Calculations on HfPo (No. 225) with PBEsol+SOC yield a DOS within ~0.2 eV of E_F of 1.056 states/eV per atom and a total energy with respect to the NiAs structure type of 468.9 meV atom⁻¹.

Calculations on infinite-layer YNiO2 with HSE06 (remark: doubtful) yield a volume of 11.6 Å^3/atom.

With HSE06, we obtain for Mg2BeZn2Te5 (No. 119) a density of 4.682 g/cm3, a mean nearest-neighbor separation of 2.648 Å, a unit cell dimension a of 4.324 Å, a unit-cell parameter c of 31.35 Å and a mean distance d_avg of the 4 nearest atoms from the Be site of 2.522 Å.

With r²SCAN, we obtain for CdZr2Mo (No. 123) (remark: doubtful) a mean magnitude of the group velocity on the Fermi surface of 3.649 10⁵ m/s.

Calculations on CdI3 (No. 5) (under biaxial strain of +2.4% in the (100) plane, other dimensions fixed) with HSE06 yield a photon energy at which the absorption coefficient reaches 10 μm⁻¹ of 3.140 eV, a R(589 nm) of 15.03 %, a RI at 589 nm of 2.266, an extinction coefficient k at 589 nm of 0.000, a RI at 193 nm of 1.868 and an extinction coefficient k at 193 nm of 0.559.

Calculations on HfFePd6 (P4/mmm) with HSE12s yield a magnetic moment of 0.57 μB/atom.

With MACE-MPA-0 (machine-learned potential), we obtain for Ir5CuAl4 (No. 123) (under biaxial strain of -1.5% in the (001) plane, other dimensions fixed) an E_strain of 11.60 meV atom⁻¹ and an average in-plane stress (σ_xx + σ_yy)/2 (tensile > 0) of -9.626 GPa.

Calculations on PdZnO2 (No. 166) with r²SCAN yield a DOS within ~0.2 eV of E_F of 0.661 states/eV per atom and a mean magnitude of the group velocity on the Fermi surface of 3.814 10⁵ m/s.